Q: What does LDA+SOC give for a freestanding sheet of MoReS4 (+0.8% in-plane biaxial strain)?
A: The work function is 4.76 eV.

Q: What does DFT-PBEsol give for a freestanding sheet of TiSeTe?
A: The work function is 5.25 eV.

Q: What does DFT-PBE give for a freestanding sheet of Sb2TaNbSe8?
A: The work function is 5.11 eV.

Task: estimate the MS2 result for a freestanding sheet of BiTaSe4 (-0.5% in-plane uniaxial strain perpendicular to the shortest lattice vector).
Answer: work function 5.63 eV

Q: What does HSEsol give for a freestanding sheet of SbSBr (in the unit cell of NiSBr) (remark: doubtful: this k-mesh is coarse for a metal)?
A: The work function is 5.67 eV.

Q: What does DFT-PBE give for a freestanding sheet of GeGa2Te4 (remark: doubtful)?
A: The work function is 4.79 eV.

Task: estimate the vdW-DF-cx result for a freestanding sheet of ReSTe (remark: doubtful).
Answer: work function 3.89 eV

Q: What does DFT-HSE06 give for a freestanding sheet of ZrPbS2Se2 (remark: doubtful: this k-mesh is coarse for a metal)?
A: The work function is 6.22 eV.

Task: estimate the DFT-PBEsol result for a freestanding sheet of ZrSnSe4 (-1.2% in-plane biaxial strain).
Answer: work function 5.75 eV

Task: estimate the DFT-PBE result for a sheet of SnGeTe4.
Answer: work function 4.92 eV

Task: estimate the DFT-r2SCAN result for a freestanding sheet of HfZrTe2Se2 (-0.8% in-plane biaxial strain) (remark: doubtful).
Answer: work function 4.88 eV

Task: estimate the rSCAN result for a freestanding sheet of VWS2Se2 (in the unit cell of NbWS2Se2).
Answer: work function 5.81 eV

Q: What does WC give for a sheet of YCl?
A: The work function is 4.56 eV.

Q: What does DFT-PBE give for a freestanding sheet of RuFeCSe?
A: The work function is 4.63 eV.

Q: What does DFT-r2SCAN give for a sheet of TiSnTaTe6 (remark: doubtful)?
A: The work function is 5.14 eV.

Task: estimate the DFT (LDA) result for a freestanding sheet of MnPTe3.
Answer: work function 4.54 eV

Task: estimate the DFT-PBE result for a freestanding sheet of MoReTe4.
Answer: work function 4.42 eV

Q: What does DFT-PBEsol give for a freestanding sheet of SbGaSe2Te?
A: The work function is 5.41 eV.

Task: estimate the DFT-PBE result for a freestanding sheet of TiVTe4.
Answer: work function 4.69 eV

Q: What does DFT-PBE give for a freestanding sheet of VCl3 (+1.2% in-plane biaxial strain)?
A: The work function is 5.88 eV.

Q: What does DFT-PBE give for a freestanding sheet of In2Sb2SeS2Te3 (in the unit cell of Bi2Sb2SeS2Te3)?
A: The work function is 5.34 eV.

Task: estimate the PBE+D3(BJ) result for a freestanding sheet of W2Mo2STe7 (+0.75% in-plane biaxial strain) (remark: doubtful).
Answer: work function 4.43 eV

Q: What does DFT-PBE give for a sheet of Ti2Sn2SSe7 (remark: doubtful)?
A: The work function is 5.65 eV.

Q: What does DFT-PBEsol give for a freestanding sheet of WTaS2Te2 (remark: doubtful)?
A: The work function is 4.80 eV.